At the transition-state theory on rev-vdW-DF2//r2SCAN+rVV10 (no better than guessing on published processes) level, the initial uptake of MoO2Cl2 with no inhibitor on native molybdenum oxide, modeled as amorphous MoO3 with 4.1 OH groups per nm², compared with amorphous HfO2 with 6.7 OH groups per nm² (precursor gas at 10 Pa) (remark: this method missed its lab check on sticking probabilities; first steps on ideal surfaces, not a film's selectivity; one patch of a glass that a learned potential made; the limits are for a further step that takes 1 s or no time; this approach missed its lab check on selectivity; uptake on oxidised Mo is rough) shows a lower bound on log₁₀(r_Mo,ox/r_HfO2) for oxidized Mo at 250 °C of -7.1, a lower bound on log₁₀(r_Mo,ox/r_HfO2) for oxidized Mo at 400 °C of -6.4, a lower bound on log₁₀(r_Mo,ox/r_HfO2) for oxidized Mo at 550 °C of -5.6, an upper limit of the common logarithm of the ratio of the uptake rate on oxidized molybdenum to that on HfO2 at 250 °C of -2.2, an upper limit of the common logarithm of the ratio of the uptake rate on oxidized molybdenum to that on HfO2 at 400 °C of -2.6 and an upper limit of the common logarithm of the ratio of the uptake rate on oxidized molybdenum to that on HfO2 at 550 °C of -2.5.